Calculated properties

Sc4SiPS2, slab cut parallel to the (100) plane, thickness ≈ 10 Å, Al substituted for the outermost Sc by HSE06 (remark: doubtful) -> density of states within about 0.2 eV of the Fermi level 0.198 states/eV per atom
orthorhombic Pt5In (0 1 0) surface (Cmmm, #65), film thickness 17.9 Å by optB88-vdW -> work function 5.8 eV
CsVCl6 (C2/m), (010) surface, 6.9 Å film by HSE03 -> theoretical band gap 1.9 eV
Ca2NiC2 (P-3m1), neutral Ni vacancy, 30-atom cell by PBEsol -> density of states within about 0.4 eV of the Fermi level 0.530 states/eV per atom
LiLaSn2 (Cmcm) by r2SCAN -> volume 25 Å³/atom
tetragonal Nb2FePd (1 1 0) surface (P4/mmm, #123), film thickness 4.0 Å by HSE06 -> density of states within about 0.2 eV of the Fermi level 0.654 states/eV per atom
Mg2Hg2Zn3CdS8 (Pm) by HSE06 -> energy of mixing from MgHgZn2S4 and MgHgCd2S4 in the R3m structure 2.569 meV/atom
monoclinic Fr5RbH2Cl4 (Cm, #8), middle dopant pair by LAK (remark: doubtful: it includes the strain energy of another functional's geometry) -> interaction energy of the pair (negative for attraction) -0.071 eV
Mg14MnBi (P-6m2), neutral Mg vacancy (next to 12 Mg), 32-atom cell by HSE06 -> density of states within about 0.4 eV of the Fermi level 0.386 states/eV per atom, spin polarisation near the Fermi level -6.18 %, net spin moment of the cell 8.147 μB, largest spin moment on one atom 4.606 μB
RbGd2CuS4 (Cmcm), Lu substituting for Gd, 25% Lu by HSE06 -> theoretical widest gap near the Fermi level 1.645 eV, theoretical gap between filled and empty levels 1.645 eV, net spin moment of the cell 21 μB, largest spin moment on one atom 7.007 μB
tetragonal Pt4InP (P4/mmm, #123), neutral vacant phosphorus site, simulation box of 24 atoms by vdW-DF-C09 -> density of states within about 0.4 eV of the Fermi level 0.435 states/eV per atom
monoclinic PtPd3Sb (C2/m, #12), indium on the palladium site (next to 6 Pd, 1 Pt and 5 Sb), 1-in-18 replacement by r2SCAN -> density of states within about 0.4 eV of the Fermi level 0.579 states/eV per atom